Simulation summary

crystal	symmetry	case	method	remark	density of states within about 0.2 eV of the Fermi energy [states/eV per atom]
Laves phase CsBi2	Fd-3m	with the lattice vectors of RbBi2	GGA-PBEsol	doubtful: the k-mesh, or the interpolation on it, may be too coarse	0.723